Simulation summary

amorphous InGaZnO4 quenched at 270 K/ps, O atom (bonded to 1 In and 2 Zn; to 1 In, 1 Ga and 2 Zn without the defect; 2.54 Å from the defect) at an O vacancy (charge 0; the missing O was bonded to 2 In, 1 Ga and 1 Zn; nearest metals Ga at 1.5 Å, Zn at 2.2 Å, In at 2.3 Å, In at 2.8 Å and Ga at 3.3 Å) | HSE06 on r2SCAN geometries (remark: such values missed their lab check; a learned potential made the glass) | ¹⁷O C_Q -4.14 MHz